InGaTe2 in R-3m by revTPSS -> density of states within about 0.4 eV of the Fermi energy 0.406 states/eV per atom